rev-vdW-DF2//r²SCAN+rVV10 run on methylated amorphous SiO2 (a model of SiOCH), with 2.8 Si-CH3 and 1.4 OH per nm², tricarbonyl(trimethylenemethane)ruthenium adsorbed on a full inhibitor layer of butyl(dimethylamino)dimethylsilane (bound by SiMe2(nBu)(NMe2) + H* → SiC6H15* + C2H7N; 0.7 per nm²), 1.45 nm² cell (remark: not checked against measurements; one patch of a glass that a learned potential made; the slab may have a lower form) finished: molecular adsorption energy (negative if bound) = -0.53 eV
r²SCAN+rVV10 run on bare W(110), HfCl4 adsorbed on a full inhibitor layer of butanoic acid (bound by nPrCOOH → C4H7O* + O* + ½ H2; 4.0 per nm²), less one molecule per cell,, 1.48 nm² cell (remark: not checked against measurements) finished: molecular adsorption energy (negative if bound) = -2.08 eV
RPBE//r²SCAN+rVV10 run on clean TiN(100), H2O adsorbed on a full inhibitor layer of butanethiol (bound by BuSH → C4H9S* + ½ H2; 5.6 per nm²), 1.78 nm² supercell (remark: r2SCAN+rVV10 missed its lab check on layers' densities and losses; includes a rearrangement of the surface) finished: molecular adsorption energy (negative if bound) = 0.30 eV
rev-vdW-DF2//r²SCAN+rVV10 run on clean ruthenium (0001) surface, isopropoxodimethylaluminium adsorbed on a full inhibitor layer of aniline (bound by aniline → C6H6N* + ½ H2; 1.9 per nm²), less one molecule per cell,, 1.57 nm² supercell (remark: not checked against measurements) finished: molecular adsorption energy (negative if bound) = -2.04 eV
ωB97M-V//r²SCAN+rVV10 run on a-Al₂O₃ with an OH site density of 7.2 sites/nm², bis(ethylcyclopentadienyl)ruthenium adsorbed on a full inhibitor layer of (dimethylamino)trimethylsilane (bound by SiMe3(NMe2) + H* → SiC3H9* + C2H7N; 2.7 per nm²), less one molecule per cell,, 1.11 nm² supercell (remark: not checked against measurements; one patch of a glass that a learned potential made; the slab has a lower form) finished: molecular adsorption energy (negative if bound) = -1.07 eV
rev-vdW-DF2//r²SCAN+rVV10 run on amorphous Si3N4 with 4.3 NH2 and 4.3 NH per nm², Mo(CO)6 adsorbed on a full inhibitor layer of 2,2,6,6-tetramethyl-3,5-heptanedione (enol) (bound by Hthd + NH2* → C11H19O2* + NH3; 1.7 per nm²), 1.16 nm² cell (remark: not checked against measurements; one patch of a glass that a learned potential made; the slab has a lower form) finished: molecular adsorption energy (negative if bound) = -0.35 eV
rev-vdW-DF2//r²SCAN+rVV10 run on a-HfO₂ with an OH site density of 6.7 sites/nm², HfCl4 adsorbed on a full inhibitor layer of trimethoxy(phenyl)silane (bound by SiPh(OMe)3 + H* → SiC8H11O2* + CH4O; 2.5 per nm²), 1.19 nm² supercell (remark: not checked against measurements; one patch of a glass that a learned potential made) finished: molecular adsorption energy (negative if bound) = -0.73 eV
r²SCAN+rVV10 run on clean molybdenum (110) surface, MoCl5 adsorbed on a full inhibitor layer of 1,2,4-triazole (bound by triazole → C2H3N3*; 2.6 per nm²), less one molecule per cell,, 1.54 nm² supercell (remark: not checked against measurements) finished: molecular adsorption energy (negative if bound) = -7.21 eV